DFT results

Fe segregated to the coincidence interface between Mo(110) and body-centered cubic Ta(110), one solute atom per 0.63 nm², with Ta strained 1.1% and 1.1% to fit a 9:8 surface-cell match at 19.5° rotation / RPBE (remark: not checked against measurements; an idealized interface, with no sites tried inside the Ta; an atom of the conductor has entered the other material) / segregation energy from a substitutional site in bulk Mo (negative if bound) (most stable site): -0.78 eV
SiH3SiHSiH3 adsorbate on the Si-terminated (011) surface of PtSi (axis setting b < a < c) precovered with 5.1 F atoms per nm², A = 1.58 nm² / rev-vdW-DF2 (remark: this method missed its lab check on clean surfaces) / formation energy (against SiH4(g) and H2(g)): -0.42 eV / change in adsorption energy from the clean surface (positive if weaker): 0.73 eV
initially bare Si(111), with adatoms and rest atoms (2×2), after adsorbing 19.5 F per nm², reaction 1/2 F2(g) → F(surface), 1.53 nm² cell / r2SCAN+rVV10 (remark: this method missed its lab check on metals; a rebuilt layer, which a real surface needn't reach) / mean reaction energy (from zero up to this coverage): -4.41 eV / mean reaction energy (from 15.6 per nm² up to this coverage): -4.23 eV
uncoated beta-Ga2O3(010), ordered monolayer of the thiol C12H26S (R-SH → RS* + H*, R = dodecyl, H* on a surface anion), 4.37 molecules/nm², 3 per cell / rev-vdW-DF2 (remark: this kind of calculation missed its lab check; such changes were mostly too negative; includes a rearrangement of the surface) / change in work function on coating (the step in the vacuum level, with no band bending): -2.12 eV
a-InGaZnO (In:Ga:Zn = 2:1:1), O atom (bonded to 2 In, 1 Ga and 1 Zn; 2.77 Å from the defect) at an O vacancy holding one H (charge -1; as H on metal; the missing O was bonded to 1 In, 1 Ga and 1 Zn; nearest metals Ga at 1.5 Å, In at 1.8 Å, Zn at 2.1 Å, In at 3.6 Å and In at 3.6 Å) / HSE06 on r2SCAN geometries (remark: such values missed their lab check; a learned potential made the glass; it may ionize in a larger cell; metals trap two of the electrons, and in HSE06 such forms are almost never as stable as charge +1) / quadrupole coupling C_Q of ¹⁷O: 3.09 MHz
perovskite SrHfO3:La,Na (1 La_Sr + 1 Na_Sr per 8 f.u.), lowest-energy config. found, stress = 0, SG Pm, pseudocubic a ≤ b ≤ c, single domain, 0 K, const. strain / r2SCAN+rVV10 with PBEsol's Born charges and ε∞ (remark: this method missed its lab check; its force constants are noisier than usual) / mean static permittivity: 27.5 / static permittivity along a: 26.6 / static permittivity along b: 27.8 / static permittivity along c: 28.1
amorphous InGaZnO4 of low density (5.53 g/cm³), O atom (neighbours Ga at 1.85 Å (which has 5 O), Ga at 1.87 Å (4 O), In at 2.19 Å (5 O)), defect-free, quenched sample 5, 1 eV broadening, energy scale calibrated to ZnO's measured peak / LAK with a full core hole on r2SCAN geometries (remark: not checked against measurements; a learned potential made the glass) / peak cross-section of the O K-edge absorption (1st of 4 peaks): 0.92 Mb / peak cross-section of the O K-edge absorption (2nd of 4 peaks): 1.02 Mb / peak cross-section of the O K-edge absorption (3rd of 4 peaks): 0.58 Mb / peak cross-section of the O K-edge absorption (4th of 4 peaks): 0.47 Mb
hydrogenated amorphous silicon carbonitride (SiCN:H) with 21% H (modelled as Si46N32C26H28), reaction Si-N + H2 → Si-H + H-N of one molecule with one Si-N bond, at one 1.87 Å bond picked for a low transition state, with the attacked Si bonded to 3 N and 1 C, and the leaving N to 3 Si at angles of 108° and 133° to the bond / PBE0-D3(BJ) on r2SCAN+rVV10 geometries (remark: the same calculation in r2SCAN+rVV10 missed its lab check on reaction energies; the glass is a bond-switching model; this glass's gap and easiest reactions may be those of defects) / reaction energy (from the free gas and the empty glass, negative if favourable): -1.12 eV